Calculated properties

MACE-MPA-0 (machine-learned potential) run on La4Zn4Si3Ge in C2 finished: volume per atom = 22.7 Å3/atom
GGA-PBEsol run on ordered Hf0.5Zr0.5 in P-6m2, V_Zr⁰ defect, under +3% of biaxial strain in the (0001) plane, 36-atom cell finished: mean outward relaxation of the nearest neighbours around the defect = -0.032 Å, greatest distance moved by any host atom = 0.053 Å
rVV10 run on Mo2V2S3Te5 in P3m1, Sb_Mo defect (site 1 of 2), 1 in 6 finished: unit-cell edge length a = 3.533 Å, c-axis lattice parameter = 26.50 Å, average distance from the dopant site to its 6 nearest neighbors = 2.871 Å, relative change in volume per atom = 3.333 %
DD-PBE0 run on Zr3GeO8 in I-42m, Sn_Zr defect (8-fold site), 1 in 6 finished: calculated widest gap in the density of states around E_F = 5.000 eV, calculated occupied-unoccupied gap = 5.000 eV